First-principles data

ordered Mg0.125Zn0.875Se (space group F-43m, no. 216), P substituting for Se (P_{Se}), an ordered alloy, on the 16e site with 3 Zn + 1 Mg neighbours at a mean 2.47 Å by DD-RSH-CAM (remark: this charge state isn't settled) -> dNN(P–Se) at q = +3 2.29 angstrom, phosphorus displacement from the lattice site in the +3 charge state 1.65 angstrom